First-principles data

tetragonal SrMoO$_{4}$, neutral oxygen interstitial, 24-atom supercell, elemental reference states | PBE | formation energy 1.36 eV
Sb$_{4}$SSe$_{5}$, neutral sulfur-on-selenium antisite defect (site 1 of 3) in a sheet, 20-atom supercell, elemental reference states | PBEsol | formation energy -0.07 eV
GaAl$_{2}$ (space group #12), neutral gallium vacancy defect, supercell of 36 atoms, under gallium-rich conditions | PBEsol | formation energy 0.50 eV
PdTe$_{2}$ (space group #205), neutral tellurium vacancy defect, supercell of 24 atoms, under tellurium-rich conditions | LDA (remark: doubtful: it includes the strain energy of another functional's geometry) | formation energy 2.14 eV
alpha-MoTe$_{2}$, neutral molybdenum vacancy defect, supercell of 24 atoms, under tellurium-rich conditions | SevenNet-0 (machine-learned potential) (remark: doubtful: it includes the strain energy of another functional's geometry) | formation energy 0.80 eV
Al$_{2}$SeS (space group #187), neutral sulfur interstitial, biaxially strained by +1.5% in the (0001) plane (ordered-cell indices), supercell of 32 atoms, chemical potentials of the pure elements | SCAN (remark: doubtful: it includes the strain energy of another functional's geometry) | formation energy -0.89 eV
InAl$_{2}$P$_{2}$As (space group #156), neutral phosphorus vacancy defect (next to 3 Al and 1 In), 24-atom supercell, elemental reference states | PBEsol | formation energy 3.40 eV
W$_{2}$GeSi$_{3}$ (space group #38), neutral silicon vacancy defect (next to 5 Si and 5 W), 36-atom supercell, elemental reference states | LAK (remark: doubtful: it includes the strain energy of another functional's geometry) | formation energy 2.44 eV
MnB$_{2}$ (space group #191), neutral manganese vacancy defect, supercell of 24 atoms, under boron-rich conditions | r²SCAN+rVV10 (remark: doubtful: it includes the strain energy of another functional's geometry) | formation energy 0.49 eV
sulvanite-type Cu3TaSe4 (space group P-43m), neutral Se vacancy, 32-atom cell, from the pure elements | LDA (remark: doubtful: it includes the strain energy of another functional's geometry) | formation energy 4.29 eV
SnGeS$_{4}$ (space group #156), neutral tin vacancy defect, 24-atom supercell, elemental reference states | LDA (remark: doubtful: it includes the strain energy of another functional's geometry) | formation energy 3.36 eV
Au$_{2}$O in the cuprite structure, neutral gold interstitial, supercell of 24 atoms, under gold-rich conditions | MS2 (remark: doubtful: it includes the strain energy of another functional's geometry) | formation energy 0.42 eV